crystal  symmetry  method  remark  magnetic moment per atom [μB per atom]
trigonal RbK2GdV2O8  P-3m1, no. 164  r2SCAN  the magnetic order is undecided  0.50